First-principles data

V_O near the a-Al$_2$O$_3$/a-SiO$_2$ interface, d = 1.2 Å from interface 2 into a-Al$_2$O$_3$, local coordination 2 × Al by HSE06 hybrid DFT (remark: one site in one model; a metastable level; this method missed its lab check) -> +1/0 CTL referenced to the VBM of amorphous Al$_2$O$_3$ 2.28 eV, thermodynamic transition level (+1/0), energy below the conduction band minimum of amorphous Al$_2$O$_3$ 3.16 eV, +1/0 CTL referenced to the VBM of amorphous SiO$_2$ 2.77 eV, thermodynamic transition level (+1/0), energy below the conduction band minimum of amorphous SiO$_2$ 4.71 eV